First-principles data

- 2H-TaSe2: r2SCAN density 8.01 g/cm³, energy above competing phases -83 meV/atom; vs experiment: density = 8.669 g/cm³ (2H)
- Tl2Ba21F48 (Immm): r2SCAN density 5.05 g/cm³, cohesive energy 5.18 eV/atom
- Pb2ScHf6N6 (P-3m1): r2SCAN density 12.10 g/cm³, energy above competing phases 53 meV/atom, cohesive energy 6.66 eV/atom, states at Fermi level 0.32 per eV per atom
- KAuIn3Pb (Cmcm): r2SCAN density 8.07 g/cm³, energy above competing phases 35 meV/atom, cohesive energy 2.66 eV/atom, states at Fermi level 0.32 per eV per atom
- GeS2 (P4_2/nmc), spin polarization neglected: r2SCAN+rVV10 density 3.43 g/cm³, cohesive energy 3.76 eV/atom; vs experiment: GeS2 (phase not stated): density = 2.94 g/cm³ (287 K), cohesive energy = 3.63 eV per atom (heats of formation)
- Al5As3SeS2 (Pmc2_1): r2SCAN+rVV10 density 3.29 g/cm³, energy above competing phases 23 meV/atom, cohesive energy 4.18 eV/atom
- Cd6Te5S (P-42_1m): r2SCAN+rVV10 density 5.67 g/cm³, energy above competing phases 13 meV/atom, cohesive energy 2.51 eV/atom
- KSr2Nb3Ru8Sn5 (P4/mmm): r2SCAN+rVV10 density 7.62 g/cm³, energy above competing phases 20 meV/atom, cohesive energy 5.44 eV/atom, states at Fermi level 0.18 per eV per atom